Simulation summary

compound	space group	functional	remark	bulk modulus [GPa]
K2FeFCl4	P4/mmm	SevenNet-0 (machine-learned potential)	not the ground state	19